Calculated properties

compound, space group, theory, remark, result
AuAlI₄, "R3̄m, No. 166", rVV10, -, mean density of states in a window of roughly ±0.2 eV centred on EF 1.016 states/eV per atom
ordered SnS₁.₅Te₀.₅, "P3m1, No. 156", DFT (PBEsol), -, mean density of states in a window of roughly ±0.2 eV centred on EF 0.250 states/eV per atom
Na₂AgF₄, "Cmmm, No. 65", DFT (PBE), "doubtful: the average over energy may be far from the value at the Fermi level itself, and can even change the other way", mean density of states in a window of roughly ±0.2 eV centred on EF 0.687 states/eV per atom
ordered Hf₀.₅Ti₀.₅C, "P4/mmm, No. 123", DFT (PBE), -, mean density of states in a window of roughly ±0.2 eV centred on EF 0.146 states/eV per atom; G_VRH 177.1 GPa; Young's modulus (Voigt–Reuss–Hill average) 426.1 GPa; elastic constant C11 469.5 GPa; elastic constant C12 140.3 GPa; elastic constant C13 106.0 GPa